Calculated properties

* an O vacancy near the interface of orthorhombic HfO2(100) on amorphous SiO2, 3.0 Å into the amorphous SiO2 from interface 1, at a site bonded to 2 Si: hybrid DFT (HSE06) (remark: one site in one model) net spin moment (charge state +1) 1 μB, shortest distance across the vacancy, Si-Si (charge state +1) 3.67 Å, largest Hirshfeld spin of one atom, on Si (charge state +1) 0.67 μB